First-principles data

Calculations on LiBSiS4 in I-4, no. 82 with PET-OMAD-S (machine-learned potential) yield a heat of formation of -0.77 eV atom⁻¹.

With PBEsol, we obtain for Sr2AgAl in P4/mmm a heat of formation of -0.15 eV atom⁻¹.

Calculations on LiYNiSi in F-43m, no. 216 with MACE-MPA-0 (machine-learned potential) yield a heat of formation of -0.52 eV atom⁻¹.

Calculations on CdZn4SSe4 in I-4m2 with r2SCAN+D3(BJ) (remark: doubtful: it includes the strain energy of another functional's geometry) yield a heat of formation of -0.83 eV atom⁻¹.

Calculations on CsTl2I3 in P-3m1, no. 164 with rSCAN yield a heat of formation of -1.18 eV atom⁻¹.

Calculations on Ag2ZnSnS2Te2 in Fmm2 with LDA yield a heat of formation of -0.26 eV atom⁻¹.

Calculations on LiBeAs in P63mc with AM05 yield a heat of formation of -0.44 eV atom⁻¹.

Calculations on Pd4Zn2GaSn in P4/mmm with PBEsol yield a heat of formation of -0.55 eV atom⁻¹.

Calculations on Li2Cu in P4/mmm, no. 123 with MACE-MPA-0 (machine-learned potential) yield a heat of formation of 0.00 eV atom⁻¹.

Calculations on ScAu2Zn in P4/mmm, no. 123 with PBEsol yield a heat of formation of -0.58 eV atom⁻¹.

With optB88-vdW, we obtain for CaMg5As4 in P-3m1, no. 164 a heat of formation of -0.89 eV atom⁻¹.

Calculations on TiOsIrAl in F-43m, no. 216 with PET-OMAD-S+D3(BJ) (machine-learned potential) yield a heat of formation of -0.86 eV atom⁻¹.

Calculations on Pt3Sn4 in C2/m, no. 12 with SG4 yield a heat of formation of -0.55 eV atom⁻¹.

Calculations on MoCuAl2 in P4/mmm, no. 123 with RPA@PBEsol (remark: doubtful: it includes the strain energy of another functional's geometry) yield a heat of formation of -0.23 eV atom⁻¹.

Calculations on In2BP3 in I-4m2, no. 119 with PET-OMAD-S (machine-learned potential) yield a heat of formation of 0.04 eV atom⁻¹.

With r2SCAN+rVV10, we obtain for Ba2Ca2SiGeSe8 in Pm, no. 6 (remark: doubtful: it includes the strain energy of another functional's geometry) a heat of formation of -1.56 eV atom⁻¹.

With r²SCAN, we obtain for Al2PBi in I-42d, no. 122 a heat of formation of -0.32 eV atom⁻¹.

Calculations on TiTa2Mn3 in P4/mmm, no. 123 with PBEsol yield a heat of formation of -0.29 eV atom⁻¹.

With PET-OMAD-S (machine-learned potential), we obtain for Y3CuGa2Al3 in P-62m a heat of formation of -0.63 eV atom⁻¹.

With vdW-DF-C09, we obtain for AuGa2AlSb4 in C2/m, no. 12 a heat of formation of 0.05 eV atom⁻¹.

Calculations on LaAlGe2 in P-3m1, no. 164 with PBEsol yield a heat of formation of -0.59 eV atom⁻¹.

In the lab, Ni3Si (Pm-3m) shows a formation enthalpy of -149 kJ/mol (298 K). Calculations on β1-Ni3Si with PBEsol yield a heat of formation of -0.53 eV atom⁻¹.

Calculations on MgCu2HfTe4 in I-42m with r²SCAN yield a heat of formation of -0.53 eV atom⁻¹.

Calculations on Ta7In in Fm-3m with WC (remark: doubtful: it includes the strain energy of another functional's geometry) yield a heat of formation of 0.19 eV atom⁻¹.